DFT results

crystal	space group	case	functional	remark	result
Ir(111)-(2×2)-O (θ = 1/4, fcc sites)	-	surface Ir atom (bonded to 9 Ir, and to C of the adsorbate; 1.1 Å below the adsorbate-free surface's top heavy atom) beside reacted ZnEt2 (split into C2H5Zn (on Ir) and C2H5 (on Ir)), adsorption density 0.98 nm⁻²	r2SCAN ΔSCF on r2SCAN+rVV10 geometries	its lab check passed, but had no case like this; other products may be lower	binding energy of the Ir 4f7/2 photoemission line (zero at the Fermi level, calibrated using one measured line) 60.29 eV; Ir 4f7/2 BE shift from the substrate signal -0.52 eV; initial-state term of ΔE_B(Ir 4f7/2) relative to the substrate line -0.64 eV; Ir 4f7/2 final-state shift vs. the substrate line 0.12 eV
the first intermediate in the aqueous cleavage of the Si-N bond of Si(OSiH3)2(NH2)-NHSiH3 (a cluster model of silicon oxynitride) by water (helped by H3PO4)	-	3 further explicit waters, etchant at 1 mol/L, associative path; at this point: adduct	ωB97M-V/SMD//B3LYP-D4	-	Wiberg bond order between the central Si and the leaving N 0.80; central Si atomic charge (IAO) 1.80 e; partial charge on the leaving nitrogen from intrinsic atomic orbital analysis -1.17 e
InGaZnO4 in the amorphous state	-	O atom (bonded to 2 In and 1 Ga; 1.56 Å from the defect) at an O vacancy (charge +2; the missing O was bonded to 1 In, 1 Ga and 1 Zn; nearest metals In at 2.2 Å, Ga at 2.4 Å, Zn at 2.7 Å, Zn at 2.8 Å and In at 3.2 Å)	HSE06 on r2SCAN geometries	such values missed their lab check; a learned potential made the glass	¹⁷O QCC (C_Q) 6.36 MHz
slab of Si(100)-(2×1) with each dimer atom capped by one Cl and 1.7 caps per nm² subsequently exchanged for F	-	recoil ejection of F from the surface, primary knock-on atom F, 0.44 Å deeper than the outermost atom, 1 F–Si bond to the slab, directed along the normal toward vacuum, 1.18 nm² cell, 0 K	RPBE on r2SCAN geometries	the same calculation in r2SCAN missed its lab check on differences between elements' cohesive energies	frozen-geometry removal energy E_rem of neutral F 5.52 eV
hydroxylated monoclinic ZrO2(-111) surface (4.5 bridging OH/nm²)	-	Zr atom (in C9H17N2Zr; bonded to 2 N and 5 C, and to 2 O of the surface) of the adsorbed product of the step O-H* + ZrCp(NMe2)3 → O-Zr(C5H5)(NMe2)2* + HNMe2, adsorption density 0.75 nm⁻²	r2SCAN ΔSCF on r2SCAN+rVV10 geometries	its lab check passed, but had no case like this; the product may have lower forms; less sure for a transition metal in a compound	Zr 3d5/2 BE shift from the substrate signal -0.43 eV; initial-state term of ΔE_B(Zr 3d5/2) relative to the substrate line -0.23 eV; Zr 3d5/2 final-state shift vs. the substrate line -0.20 eV
AlCpCl2 adsorbed on Al/Sc-terminated Al3Sc(111)	-	-	r2SCAN+rVV10//rev-vdW-DF2	the same calculation in rev-vdW-DF2 missed its lab check; some starts fell apart, so it may be short-lived	adsorbate binding energy (negative = attractive) -1.86 eV; formation energy relative to Al(s), CH4(g), HCl(g) and H2(g) 2.35 eV
B1 N1	F-43m, cubic	Vac_N–C_N pair, lowest-energy configuration for each charge state	HSE06	not checked against measurements	defect level E(+1/0) − E_v, hydrostatic strain with ΔV/V₀ = -1.5% 1.230 eV; defect level E(+1/0) − E_v, hydrostatic strain with ΔV/V₀ = +1.5% 1.445 eV; charge transition level ε(+1/0) relative to the VBM at -2% biaxial strain in the (001) plane, most favorable defect orientation 1.057 eV; charge transition level ε(+1/0) relative to the VBM at +2% biaxial strain in the (001) plane, most favorable defect orientation 1.401 eV; CTL (+1/0) from the valence band edge at -1% strain, [110] uniaxial loading, most favourable orientation 1.253 eV; CTL (+1/0) from the valence band edge at +1% strain, [110] uniaxial loading, most favourable orientation 1.341 eV
clean copper (111) surface	-	reaction HfCp2Cl2 → Hf(C5H5)2Cl* + Cl* (HfCp2Cl2 = dichlorobis(cyclopentadienyl)hafnium) at a full inhibitor layer of acetic acid (bound by AcOH → C2H3O2* + ½ H2; 6.7 per nm²), less one molecule per cell,, lateral cell area: 1.48 nm²	rev-vdW-DF2//r2SCAN+rVV10	not checked against measurements; a product has no bond to the surface, and might desorb; the inhibitors move aside, over an unknown barrier	adsorbed-product state energy with respect to the isolated reactants 0.92 eV